First-principles data

compound; space group; theory; heat of formation [eV/atom]
Rb4Cs4TeSe3; I4mm; DFT-PBEsol; -1.1
InCuCoSb; Pmn2_1; DFT (LDA); 0.1